Simulation summary

Sc3InN4 [R-3m], +3.6% uniaxial strain along [1-100], other dimensions held by PET-OMat-S (machine-learned potential) => energy relative to the unstrained structure 16.53 meV/atom, uniaxial stress σ (positive in tension) 12.12 GPa